a single adsorbed copper atom on (111)-oriented gold strained 1.5% in biaxial tension was studied in transition-state theory on r2SCAN+rVV10 (remark: not checked against measurements; only a scale, as the barrier is under 3 kT), where its adatom hop rate per path along the easy diffusion direction at 250 °C equals 2.1e+11 s⁻¹ and its adatom hop rate per path along the easy diffusion direction at 400 °C equals 3.8e+11 s⁻¹. Within transition-state theory on rev-vdW-DF2 with r2SCAN+rVV10's prefactor, an isolated Ag adatom on the bare TaC(100) surface (remark: the same calculation in r2SCAN+rVV10 missed its lab check on barriers; only a scale, as the barrier is under 3 kT) is found to have an adatom hop rate per path along the easy diffusion direction at 25 °C of 3.4e+10 s⁻¹, an adatom hop rate per path along the easy diffusion direction at 100 °C of 6.2e+10 s⁻¹, an adatom hop rate per path along the easy diffusion direction at 250 °C of 1.2e+11 s⁻¹ and an adatom hop rate per path along the easy diffusion direction at 400 °C of 1.7e+11 s⁻¹. Within transition-state theory on RPBE with r2SCAN+rVV10's prefactor, an isolated W adatom on Cu(111) with 25% Zr in the top layer (remark: not checked against measurements; the adatom is metastable, as it's lower once it enters or rearranges the surface; the added element's arrangement is assumed; only a scale, as the barrier is under 3 kT) is found to have an adatom hop rate per path along the easy diffusion direction at 250 °C of 9.4e+10 s⁻¹ and an adatom hop rate per path along the easy diffusion direction at 400 °C of 1.7e+11 s⁻¹. Within transition-state theory on PBEsol with r2SCAN+rVV10's prefactor, isolated Ta(ads) on biaxially strained Mo(110) (ε = −3%, compressive) (remark: not checked against measurements) is found to have an adatom hop rate per path along the easy diffusion direction at 25 °C of 6400 s⁻¹, an adatom hop rate per path along the easy diffusion direction at 100 °C of 310000 s⁻¹, an adatom hop rate per path along the easy diffusion direction at 250 °C of 2.5e+07 s⁻¹ and an adatom hop rate per path along the easy diffusion direction at 400 °C of 2.9e+08 s⁻¹. Within transition-state theory on PBEsol, a single Ir adatom on monolayer h-BN under 3% of biaxial tension (remark: the same calculation in r2SCAN+rVV10 missed its lab check on barriers; functionals disagree on its spin; the prefactor is assumed, and may be tenfold off) is found to have an adatom hop rate per path along the easy diffusion direction at 25 °C of 4.7e+07 s⁻¹, an adatom hop rate per path along the easy diffusion direction at 100 °C of 6.3e+08 s⁻¹, an adatom hop rate per path along the easy diffusion direction at 250 °C of 1.3e+10 s⁻¹ and an adatom hop rate per path along the easy diffusion direction at 400 °C of 7.6e+10 s⁻¹.